DFT results

crystal; space group; system; functional; result
MgZnO2; Ima2; +1.5% uniaxial strain along [010]; vdW-DF-C09; m_e* 0.25 m_0
BaSnF6 (barium hexafluorostannate); P2/m; -; PBE; V/N 17 Å3/atom